r2SCAN run on IrDySi2 in Cmcm finished: mean atomic volume = 18 A^3/atom